First-principles data

Ac2FeLiO6 (Fm-3m) was studied in r²SCAN+U, where its mean Bader effective charge QB of Li equals 0.90 e, its mean Bader effective charge QB of Fe equals 1.97 e, its mean Bader effective charge QB of Ac equals 2.30 e and its mean Bader effective charge QB of O equals -1.25 e.
GaTe (gallium(II) telluride) (C2/m) was studied in r²SCAN+rVV10, where its mean Bader atomic volume of gallium equals 20.3 Å^3 and its mean Bader atomic volume of tellurium equals 44.6 Å^3.